According to RPBE//rev-vdW-DF2, Mo(HI)(NH) adsorbed on Mo/N-terminated β-Mo2N(001) (remark: the same calculation in rev-vdW-DF2 missed its lab check) has a formation energy relative to Mo(s), HI(g), NH3(g) and H2(g) of 1.15 eV.

At the rev-vdW-DF2 level, CHCHCHCHCH* on Rh(111) (remark: this method missed its lab check) shows an energy of formation from CH4(g) and H2(g) of 3.96 eV.